With BLYP, we obtain for a Ni substitutional on Si (Ni_Si) in Al6CoSi2 (P31m, no. 157) (1/12 substitution) a density of states within about 0.4 eV of the Fermi energy of 0.271 states/eV per atom.